Computed values

Compound	Space group	Case	Theory	Remark	Result
4H-NbSe$_{2}$	P-6m2	substitutional oxygen on the selenium site (site 3 of 4), 1 out of 24	rev-vdW-DF2	-	density of electronic states g(E) within roughly 0.4 eV on either side of the Fermi level 0.736 states/eV per atom
Mg$_{2}$Ni$_{3}$In	P6$_{3}$/mmc	neutral missing indium atom, 36-site supercell	HSE06	-	density of electronic states g(E) within roughly 0.4 eV on either side of the Fermi level 0.451 states/eV per atom
CaMgY$_{2}$	P4mm	-	r2SCAN+SOC	-	density of electronic states g(E) within roughly 0.4 eV on either side of the Fermi level 1.285 states/eV per atom
Pd$_{15}$AgSn$_{4}$	P4/mmm	neutral missing tin atom (site 1 of 2), 40-site supercell	r2SCAN+SOC	-	density of electronic states g(E) within roughly 0.4 eV on either side of the Fermi level 0.649 states/eV per atom
TaTiVSnS8	P2/m	-	r2SCAN+D3(BJ)	-	density of electronic states g(E) within roughly 0.4 eV on either side of the Fermi level 0.232 states/eV per atom; spin polarization around the Fermi energy 64.22 %; max. atomic spin moment m$_{s}$ 1.655 μB; energy of mixing ΔE$_{mix}$ (reference states: TaV$_{2}$SnS$_{8}$ and TaTi$_{2}$SnS$_{8}$, both in space group P2/m) -6.560 meV atom⁻¹
ZrTiI$_{5}$Br	Cm	-	r2SCAN+D3(BJ)	-	density of electronic states g(E) within roughly 0.4 eV on either side of the Fermi level 0.322 states/eV per atom; spin polarization around the Fermi energy 48.54 %; energy of mixing ΔE$_{mix}$ (reference states: Zr$_{2}$I$_{5}$Br and Ti$_{2}$I$_{5}$Br, both in space group Amm2) -11.61 meV atom⁻¹
CuMn$_{5}$S$_{8}$	I-4m2	-	r2SCAN	-	density of electronic states g(E) within roughly 0.4 eV on either side of the Fermi level 0.418 states/eV per atom; spin polarization around the Fermi energy 93.62 %; max. atomic spin moment m$_{s}$ 4.076 μB
rock-salt YS	Fm-3m	substitutional selenium on the sulfur site, with 6.25% selenium	PBEsol	-	density of electronic states g(E) within roughly 0.4 eV on either side of the Fermi level 0.453 states/eV per atom
Ba$_{3}$Hf$_{3}$As$_{5}$P	Cm	-	r2SCAN+rVV10	-	density of electronic states g(E) within roughly 0.4 eV on either side of the Fermi level 0.153 states/eV per atom; energy of mixing ΔE$_{mix}$ (reference states: BaHfAs$_{2}$ and BaHfP$_{2}$, both in space group R-3m) 1.357 meV atom⁻¹
KHg$_{4}$Bi$_{3}$	P4/mmm	-	WC	-	density of electronic states g(E) within roughly 0.4 eV on either side of the Fermi level 0.340 states/eV per atom
PtLi$_{6}$	C2/m	-	MS-PBEl	-	density of electronic states g(E) within roughly 0.4 eV on either side of the Fermi level 0.358 states/eV per atom
ZrTaV$_{2}$Ge$_{2}$	P4mm	-	optB86b-vdW	-	density of electronic states g(E) within roughly 0.4 eV on either side of the Fermi level 0.509 states/eV per atom
Nb2WCrC2	P4mm	-	r2SCAN	-	density of electronic states g(E) within roughly 0.4 eV on either side of the Fermi level 0.495 states/eV per atom
YAlSi$_{2}$	P-3m1	neutral missing silicon atom (4-fold site), 32-site supercell	WC	-	density of electronic states g(E) within roughly 0.4 eV on either side of the Fermi level 0.337 states/eV per atom
SrMg$_{2}$Rh	Cmcm	substitutional lithium on the magnesium site, 1 out of 16	r2SCAN	-	density of electronic states g(E) within roughly 0.4 eV on either side of the Fermi level 0.476 states/eV per atom
Ba$_{4}$LaSn$_{3}$O$_{12}$	Im-3m	substitutional bismuth on the tin site, 1 out of 6	LDA	-	density of electronic states g(E) within roughly 0.4 eV on either side of the Fermi level 0.503 states/eV per atom
Sc$_{6}$As$_{2}$PSb$_{3}$	C2/m	-	HSEsol+SOC	-	density of electronic states g(E) within roughly 0.4 eV on either side of the Fermi level 0.141 states/eV per atom; energy of mixing ΔE$_{mix}$ (reference states: Sc$_{2}$AsSb and Sc$_{2}$PSb, both in space group R-3m) 1.666 meV atom⁻¹
Ni3AlAg2Cu9	Cm	-	HISS	-	density of electronic states g(E) within roughly 0.4 eV on either side of the Fermi level 0.226 states/eV per atom; spin polarization around the Fermi energy -6.37 %; max. atomic spin moment m$_{s}$ 0.966 μB
TiNb$_{4}$TaC$_{6}$	P1	neutral missing carbon atom (next to 5 Nb and 1 Ta), 36-site supercell	r2SCAN	-	density of electronic states g(E) within roughly 0.4 eV on either side of the Fermi level 0.327 states/eV per atom
C15b-type YbCu$_{4}$In	-	neutral indium antisite on the ytterbium site, 24-site supercell	r2SCAN	doubtful: the average over energy may be far from the value at the Fermi level itself, and can even change the other way	density of electronic states g(E) within roughly 0.4 eV on either side of the Fermi level 1.654 states/eV per atom
Mn$_{2}$CrGeS$_{6}$	R3	neutral interstitial lithium, 30-site supercell	r2SCAN	-	density of electronic states g(E) within roughly 0.4 eV on either side of the Fermi level 0.299 states/eV per atom; spin polarization around the Fermi energy 53.98 %; net spin magnetic moment per cell 31.89 μB; max. atomic spin moment m$_{s}$ 4.062 μB
V$_{3}$Cr$_{4}$	R-3	-	r2SCAN	-	density of electronic states g(E) within roughly 0.4 eV on either side of the Fermi level 0.855 states/eV per atom
MgTaIr$_{2}$	P4/mmm	neutral tantalum antisite on the iridium site, 32-site supercell	SCAN	-	density of electronic states g(E) within roughly 0.4 eV on either side of the Fermi level 0.532 states/eV per atom
AgBrCl	-	neutral Br vacancy in a sheet, 36-atom cell	r2SCAN	-	density of electronic states g(E) within roughly 0.4 eV on either side of the Fermi level 0.750 states/eV per atom
TaPt$_{2}$S$_{3}$Se$_{3}$	P3m1	neutral missing platinum atom (site 2 of 2), 36-site supercell	r2SCAN	-	density of electronic states g(E) within roughly 0.4 eV on either side of the Fermi level 0.270 states/eV per atom
phi-AgIn$_{2}$	-	substitutional titanium on the indium site, 1 out of 16	rev-vdW-DF2	-	density of electronic states g(E) within roughly 0.4 eV on either side of the Fermi level 0.504 states/eV per atom; spin polarization around the Fermi energy 8.69 %; net spin magnetic moment per cell 0.973 μB; max. atomic spin moment m$_{s}$ 0.808 μB
HfCo$_{2}$P$_{2}$	P-3m1	-	OFR2	-	density of electronic states g(E) within roughly 0.4 eV on either side of the Fermi level 0.712 states/eV per atom
ZrSi$_{2}$	C2/c	substitutional strontium on the zirconium site, 1 out of 10	r2SCAN+rVV10	-	density of electronic states g(E) within roughly 0.4 eV on either side of the Fermi level 0.196 states/eV per atom
Sr9Al8SnSi18	C2/m	far pair	HSE06	-	density of electronic states g(E) within roughly 0.4 eV on either side of the Fermi level 0.155 states/eV per atom
AlB3P2As2	P3m1	Se substituting for P (site 1 of 2), 1 in 8	TPSS	-	density of electronic states g(E) within roughly 0.4 eV on either side of the Fermi level 0.166 states/eV per atom
Sr$_{2}$Au$_{3}$Ga$_{6}$	P31m	neutral missing gallium atom (3-fold site), 33-site supercell	HSE12s	-	density of electronic states g(E) within roughly 0.4 eV on either side of the Fermi level 0.347 states/eV per atom
TaMoCo$_{4}$Pt$_{2}$	Amm2	substitutional nickel on the cobalt site (site 2 of 2), 1 out of 16	PBEsol	doubtful: the cells may be in different spin or electronic states, so their differences needn't come from the stated change	density of electronic states g(E) within roughly 0.4 eV on either side of the Fermi level 0.829 states/eV per atom; spin polarization around the Fermi energy 0.88 %; net spin magnetic moment per cell 0.224 μB; max. atomic spin moment m$_{s}$ 0.618 μB